First-principles data

Ga4AlInAs2Sb4 (C2) was studied in r2SCAN-L, where its energy of mixing from Ga2AlAsSb2 and Ga2InAsSb2 in the Imm2 structure equals -0.654 meV/atom.